We ran DFT-PBEsol on rhombohedral La4Th (R-3m, No. 166) and found that its coherence length without defects is 31 nm, its product of λ and the phonons' mean square energy is 72 meV², its spread of the superconducting gap over the Fermi surface is 25 %, its London penetration depth without defects is 74 nm and its logarithmic mean energy of the phonons that couple is 7.0 meV.

We ran DFT-PBEsol on tetragonal LaIrGe (I4_1md, No. 109) and found that its coherence length without defects is 128 nm, its product of λ and the phonons' mean square energy is 69 meV², its spread of the superconducting gap over the Fermi surface is 67 %, its London penetration depth without defects is 109 nm and its logarithmic mean energy of the phonons that couple is 7.6 meV.

We ran DFT-PBEsol on khatyrkite (CuAl2) and found that its coherence length without defects is 4578 nm, its product of λ and the phonons' mean square energy is 254 meV², its London penetration depth without defects is 26 nm and its logarithmic mean energy of the phonons that couple is 21.4 meV.

When ScZn2 (P63/mmc) is calculated with DFT-PBEsol, the coherence length without defects is 178 nm, the product of λ and the phonons' mean square energy is 171 meV², the spread of the superconducting gap over the Fermi surface is 49 %, the London penetration depth without defects is 73 nm and the logarithmic mean energy of the phonons that couple is 16.8 meV.

When cubic Li3Au (Fm-3m, No. 225) is calculated with DFT-PBEsol, the coherence length without defects is 522 nm, the product of λ and the phonons' mean square energy is 221 meV², the spread of the superconducting gap over the Fermi surface is 51 %, the London penetration depth without defects is 43 nm and the logarithmic mean energy of the phonons that couple is 6.2 meV.

When Zr4PtCu (I422) is calculated with DFT-PBEsol, the coherence length without defects is 119 nm, the product of λ and the phonons' mean square energy is 125 meV², the spread of the superconducting gap over the Fermi surface is 42 %, the London penetration depth without defects is 78 nm and the logarithmic mean energy of the phonons that couple is 12.2 meV.

We ran DFT-PBEsol on orthorhombic Ba2Bi3 (Immm, No. 71) and found that its coherence length without defects is 128 nm, its product of λ and the phonons' mean square energy is 43 meV², its spread of the superconducting gap over the Fermi surface is 68 %, its London penetration depth without defects is 75 nm and its logarithmic mean energy of the phonons that couple is 5.7 meV.

When beta-PdH is calculated with DFT-PBEsol, the coherence length without defects is 8 nm, the product of λ and the phonons' mean square energy is 1747 meV², the spread of the superconducting gap over the Fermi surface is 36 %, the London penetration depth without defects is 49 nm and the logarithmic mean energy of the phonons that couple is 23.0 meV.

We ran DFT-PBEsol on cubic AsTe (Fm-3m, No. 225) and found that its coherence length without defects is 156 nm, its product of λ and the phonons' mean square energy is 139 meV², its spread of the superconducting gap over the Fermi surface is 39 %, its London penetration depth without defects is 24 nm and its logarithmic mean energy of the phonons that couple is 11.3 meV.

When hexagonal MgRh6P4 (P-6m2, No. 187) is calculated with DFT-PBEsol, the coherence length without defects is 384 nm, the product of λ and the phonons' mean square energy is 232 meV², the London penetration depth without defects is 92 nm and the logarithmic mean energy of the phonons that couple is 17.4 meV.

We ran DFT-PBEsol on TiS (P63/mmc) and found that its coherence length without defects is 374 nm, its product of λ and the phonons' mean square energy is 370 meV², its London penetration depth without defects is 70 nm and its logarithmic mean energy of the phonons that couple is 24.1 meV.

We ran DFT-PBEsol on cubic ScPd (Pm-3m, No. 221) and found that its coherence length without defects is 4417 nm, its product of λ and the phonons' mean square energy is 84 meV², its London penetration depth without defects is 35 nm and its logarithmic mean energy of the phonons that couple is 11.1 meV.

When tetragonal SrRh2As2 (I4/mmm, No. 139) is calculated with DFT-PBEsol, the coherence length without defects is 195 nm, the product of λ and the phonons' mean square energy is 123 meV², the spread of the superconducting gap over the Fermi surface is 87 %, the London penetration depth without defects is 61 nm and the logarithmic mean energy of the phonons that couple is 9.6 meV.

When hexagonal LaRu3B2 (P6/mmm, No. 191) is calculated with DFT-PBEsol, the coherence length without defects is 128 nm, the product of λ and the phonons' mean square energy is 375 meV², the spread of the superconducting gap over the Fermi surface is 84 %, the London penetration depth without defects is 56 nm and the logarithmic mean energy of the phonons that couple is 14.0 meV.

When NiAs-type AlAs (P6_3/mmc, No. 194) is calculated with DFT-PBEsol, the coherence length without defects is 1675 nm, the product of λ and the phonons' mean square energy is 196 meV², the London penetration depth without defects is 59 nm and the logarithmic mean energy of the phonons that couple is 16.6 meV.

When ReOs3 (P63/mmc) is calculated with DFT-PBEsol, the coherence length without defects is 5304 nm, the product of λ and the phonons' mean square energy is 153 meV², the London penetration depth without defects is 39 nm and the logarithmic mean energy of the phonons that couple is 20.1 meV.

When orthorhombic CuTe is calculated with DFT-PBEsol, the coherence length without defects is 1156 nm, the product of λ and the phonons' mean square energy is 45 meV², the spread of the superconducting gap over the Fermi surface is 232 %, the London penetration depth without defects is 45 nm and the logarithmic mean energy of the phonons that couple is 6.7 meV.

We ran DFT-PBEsol on hexagonal ordered BaAlGe0.5Si0.5 (P-6m2, No. 187) and found that its coherence length without defects is 89 nm, its product of λ and the phonons' mean square energy is 162 meV², its spread of the superconducting gap over the Fermi surface is 39 %, its London penetration depth without defects is 76 nm and its logarithmic mean energy of the phonons that couple is 10.2 meV.

When rock salt TiN (Fm-3m, No. 225) is calculated with DFT-PBEsol, the coherence length without defects is 71 nm, the product of λ and the phonons' mean square energy is 1252 meV², the spread of the superconducting gap over the Fermi surface is 41 %, the London penetration depth without defects is 32 nm and the logarithmic mean energy of the phonons that couple is 36.2 meV.

When rhombohedral La2CCl (R-3m, No. 166) is calculated with DFT-PBEsol, the coherence length without defects is 2033 nm, the product of λ and the phonons' mean square energy is 233 meV², the London penetration depth without defects is 64 nm and the logarithmic mean energy of the phonons that couple is 17.6 meV.

When BiPdTe (P213) is calculated with DFT-PBEsol, the coherence length without defects is 3056 nm, the product of λ and the phonons' mean square energy is 53 meV², the London penetration depth without defects is 63 nm and the logarithmic mean energy of the phonons that couple is 9.3 meV.

We ran DFT-PBEsol on tetragonal PdBi2 and found that its coherence length without defects is 231 nm, its product of λ and the phonons' mean square energy is 48 meV², its spread of the superconducting gap over the Fermi surface is 42 %, its London penetration depth without defects is 41 nm and its logarithmic mean energy of the phonons that couple is 5.9 meV.

We ran DFT-PBEsol on Th2IrSi3 (Imm2) and found that its coherence length without defects is 1248 nm, its product of λ and the phonons' mean square energy is 194 meV², its London penetration depth without defects is 77 nm and its logarithmic mean energy of the phonons that couple is 14.3 meV.